Calculated properties

monoclinic BaS₂O₃ (P2₁/m) by r2SCAN+rVV10 → ΔH_f -1.96 eV per atom
cubic Y₂LiGe (Fm3̄m) by DFT-r2SCAN → ΔH_f -0.47 eV per atom
orthorhombic strontium metatantalate (Pbam) by DFT-r2SCAN → ΔH_f -3.27 eV per atom
monoclinic PNH₃Cl₃ (P2₁/m) by r2SCAN+rVV10 → ΔH_f -0.65 eV per atom
rhombohedral FeMn₃Y₂ (R3̄m) by DFT-r2SCAN → ΔH_f 0.02 eV per atom
orthorhombic Pd₆Cs₃S₈ (Amm2) by DFT-r2SCAN → ΔH_f -0.75 eV per atom
Li4GeV2SiO10 (P-4m2) by r2SCAN+U → ΔH_f -2.52 eV per atom
tetragonal AlZn₂Zr (P4/mmm) by DFT-r2SCAN → ΔH_f -0.43 eV per atom
monoclinic H₃OGeF₅ (P2₁) by DFT-r2SCAN → ΔH_f -1.98 eV per atom
monoclinic WVCa₂O₆ (P2₁/c) by r2SCAN+rVV10 → ΔH_f -2.96 eV per atom
orthorhombic Gd₂NHCl₂ (Pccm) by DFT-PBE → ΔH_f -1.73 eV per atom
monoclinic Ti₃CrLi₂O₈ (P2₁/c) by r2SCAN+U → ΔH_f -2.94 eV per atom